DFT results

1. Ti₃Nb₂B₆ [Cmmm], Be interstitial (Beᵢ): r2SCAN (remark: with one B atom pushed out of its site) volume that one added Be atom takes up 11.8 Å³
2. hexagonal Pd₂Ge, Be interstitial (Beᵢ): r2SCAN volume that one added Be atom takes up 11.2 Å³, change of the cell's net moment with one Be atom added 0.00 μB
3. Zr3N4 [Pnma], interstitial Be: r2SCAN volume that one added Be atom takes up 6.0 Å³, change of the cell's net moment with one Be atom added 0.00 μB
4. Ni8GeSi7 [P-1], interstitial Be: r2SCAN volume that one added Be atom takes up 7.7 Å³, change of the cell's net moment with one Be atom added 0.00 μB
5. Mg₂As₂O₇·2H₂O [P2₁/c], Be interstitial (Beᵢ): r2SCAN volume that one added Be atom takes up 10.8 Å³, change of the cell's net moment with one Be atom added 0.00 μB